Calculated properties

When rhombohedral Zr3Ta3AlIr [R3] (1/1 superlattice) is calculated with DFT (PBEsol), the formation energy from the elements is -0.30 eV/atom.
When tetragonal SrMg2Ge2 [I4/mmm] is calculated with r2SCAN meta-GGA, the mass per unit volume is 4.015 g/cm3, the mean nearest-neighbour (NN) spacing is 2.822 Å, the cell parameter a is 4.514 Å, the unit cell dimension c is 11.43 Å and the mean interatomic distance between germanium and its 5 nearest neighbouring atoms is 2.714 Å.
We ran DFT (PBEsol) on orthorhombic Sn6TeSe [Pmmm] (1/1 superlattice) and found that its mean interatomic distance between tellurium and its 6 nearest neighbouring atoms is 3.094 Å.
We ran r2SCAN meta-GGA on monoclinic BaSrCa4SeTe5 [Cm] (1/1 superlattice) and found that its volume per atom is 34.2 A^3/atom.
We ran r2SCAN meta-GGA on RbScSe2 [R3m] and found that its m_e* is 0.81 mₑ.
When tetragonal RbAgCdSe2 [I-4m2] is calculated with DFT-LDA (remark: doubtful), the hole effective mass (harmonic mean over directions) is 1.423 mₑ.
We ran r2SCAN meta-GGA on Os2MnCoSn8 [P4212] (2 + 2 superlattice) (remark: doubtful: it includes the strain energy of another functional's geometry) and found that its formation energy from the elements is 0.08 eV/atom.
When Ti3Au [P4/mmm] is calculated with WC, the N(E) within ~0.4 eV of E_F is 1.022 states/eV per atom.
When monoclinic HfLi2AgAuHg [Pm] (1/1 superlattice) is calculated with r2SCAN+SOC, the N(E) within ~0.4 eV of E_F is 0.384 states/eV per atom.
We ran LAK on tetragonal Ti6TlInN2 [P4/mmm] (1/1 superlattice) and found that its calculated electronic band gap is 0.00 eV.
When rhombohedral ZnCdGa2O5 [R3m] (1/1 superlattice) is calculated with DFT (PBEsol), the volume per atom is 11.7 A^3/atom.
We ran LAK on a nanosheet of chromium sulfide chloride (bilayer, parallel stacking, Cl over Cr) and found that its maximum local spin moment is 3.093 Bohr magnetons.